DFT results

PET-OMat-S (machine-learned potential) gives CuYBaTe2Se (space group Cmc21, No. 36) (remark: without LO-TO splitting) a highest Γ-point phonon frequency of 178 cm^-1.
SevenNet-l3i5 (machine-learned potential) gives InCo2Ni2Pd (space group P3m1, No. 156) (remark: without LO-TO splitting) a highest Γ-point phonon frequency of 242 cm^-1.